Calculated properties

We ran DFT-r2SCAN on the 9 non-hydroxyl O atoms (those within 4 Å of the defect) at interstitial H (charge +1; as a hydroxyl; nearest metals In at 2.3 Å, In at 2.5 Å, In at 2.6 Å, Zn at 2.7 Å and In at 2.8 Å) in amorphous indium gallium zinc oxide with an atomic ratio of In:Ga:Zn = 3:2:1 (remark: not checked against measurements; a learned potential made the glass; without the cell's charged background, about 0.2 eV higher per unit of positive charge) and found that its initial-state contribution to the mean oxygen 1s binding-energy shift from the same atoms in the absence of the defect is 0.15 eV.
We ran DFT-r2SCAN on the 10 non-hydroxyl O atoms (those within 4 Å of the defect) at interstitial H (charge +1; as a hydroxyl; nearest metals Zn at 2.4 Å, Zn at 2.4 Å, Zn at 2.4 Å, Zn at 2.6 Å and In at 2.7 Å) in amorphous indium gallium zinc oxide with an atomic ratio of In:Ga:Zn = 1:1:4 (remark: not checked against measurements; a learned potential made the glass; includes a lasting rearrangement of the glass; without the cell's charged background, about 0.2 eV higher per unit of positive charge) and found that its initial-state contribution to the mean oxygen 1s binding-energy shift from the same atoms in the absence of the defect is 0.06 eV.
We ran DFT-r2SCAN on the 13 non-hydroxyl O atoms (those within 4 Å of the defect) at interstitial H (charge +1; as a hydroxyl; nearest metals Ga at 2.4 Å, Zn at 2.5 Å, Ga at 3.2 Å, Ga at 3.3 Å and In at 3.4 Å) in amorphous InGaZnO4 (cooled at 270 K/ps) (remark: not checked against measurements; a learned potential made the glass; without the cell's charged background, about 0.2 eV higher per unit of positive charge) and found that its initial-state contribution to the mean oxygen 1s binding-energy shift from the same atoms in the absence of the defect is 0.09 eV.
We ran DFT-r2SCAN on the 13 O atoms (those within 4 Å of the defect) at an O vacancy (charge 0; the missing O was bonded to 3 In and 1 Zn; nearest metals In at 1.8 Å, Zn at 2.1 Å, In at 2.3 Å, In at 2.3 Å and Ga at 3.3 Å) in amorphous In-Ga-Zn oxide (In:Ga:Zn = 2:1:1) (remark: not checked against measurements; a learned potential made the glass) and found that its initial-state contribution to the mean oxygen 1s binding-energy shift from the same atoms in the absence of the defect is 0.23 eV.